Computed values

Formula; System; Theory; Remark; (+3/+2) charge transition level above the VBM of amorphous In2O3 [eV]; (+2/+1) charge transition level above the VBM of amorphous In2O3 [eV]
Sn on In's site near the interface of amorphous HfO2 on amorphous In2O3; 3.0 Å into the amorphous In2O3 from interface 1; HISS; "one site in one model; a metastable level in HSE06; the glass itself may hold the carrier; includes a wider rearrangement of the stack; the same calculation in HSE06 missed its lab check"; 2.56; 0.65